Simulation summary

* AlN(0001), with three F for every four top Al atoms, recoil ejection of F from the surface, kick along the outward normal to the F atom, which has 1 F-Al bond to the surface and is outermost, 1.00 nm² cell at 0 K, one trajectory after a recoil of 8.022 eV: r²SCAN molecular dynamics (remark: the fragment may still share charge with the slab where its flight was stopped) spin moment inside the atomic spheres of the fluorine at 6.18 fs 0.00 μ_B, spin moment inside the atomic spheres of the fluorine at 13.32 fs 0.00 μ_B, spin moment inside the atomic spheres of the fluorine at 20.29 fs 0.00 μ_B, spin moment inside the atomic spheres of the fluorine at 30.09 fs 0.00 μ_B, spin moment inside the atomic spheres of the fluorine at 41.41 fs 0.37 μ_B
* monolayer of MoS2, then modified (added F: 2.9 per nm²), recoil ejection of F from the surface, kick along the outward normal to the F atom, which has 1 F-Mo bond to the surface and is outermost, 1.40 nm² cell at 0 K, one trajectory after a recoil of 5.591 eV: r²SCAN molecular dynamics spin moment inside the atomic spheres of the fluorine at 7.44 fs 0.00 μ_B, spin moment inside the atomic spheres of the fluorine at 16.35 fs 0.00 μ_B, spin moment inside the atomic spheres of the fluorine at 27.52 fs 0.35 μ_B, spin moment inside the atomic spheres of the fluorine at 41.04 fs 0.46 μ_B, spin moment inside the atomic spheres of the fluorine at 56.3 fs 0.53 μ_B